{"formula": "SiO₂(101) (α-cristobalite, single SiOH: 4.9 nm⁻²)", "case": "adsorbed product of the step O-Mg(EtCp)* + O3 → O-Mg(EtCpO3)* (earlier: Mg(EtCp)2 binds at O-H and loses EtCp as EtCpH), coverage = 0.61/nm2", "xc": "r2SCAN on r2SCAN+rVV10 geometries", "remark": "the product may have lower forms", "ΔE_vac relative to the adsorbate-free surface [eV]": 0.66}
{"formula": "hydroxylated monoclinic HfO₂(1̄11) surface (2.3 terminal OH/nm², 2.3 bridging OH/nm²)", "case": "intact adsorbed Br2, coverage = 0.76/nm2", "xc": "r2SCAN on r2SCAN+rVV10 geometries", "ΔE_vac relative to the adsorbate-free surface [eV]": 0.26}